Calculated properties

ordered Cd0.2Zn0.8Se0.8Te0.2 (Imm2)
functional: mBJ
calculated direct band gap: 1.983 eV